Simulation summary

formula	system	theory	remark	enthalpy change from the free reactants at 298 K [kJ/mol]
the product complex of the gas-phase ligand exchange Ni(acac)2 + SiCl4 → Ni(acac)Cl + SiCl3OC(CH3)(CHC(CH3)(O))	triplet; acac: acetylacetonate	PBE0-D3(BJ)//ωB97X-D3(BJ)	not checked against measurements; a ground state's spin is unsure	-32.5
an intermediate of the gas-phase ligand exchange Pt(acac)2 + SiH(CH3)3 → PtH(acac) + Si(CH3)3(OC(CH3)(CHC(CH3)(O)))	singlet, whose only reacting bonds are the old Pt-O and the new Pt-H; acac: acetylacetonate	r2SCAN-D4//ωB97X-D3(BJ)	not checked against measurements	-64.6
intermediate of the gas-phase protolysis SiH(N(CH3)2)3 + HI → SiHI(N(CH3)2)2 + HN(CH3)2	singlet, whose only reacting bonds are the old Si-N and the new H-N	ωB97M-V//ωB97X-D3(BJ)	not checked against measurements	-62.6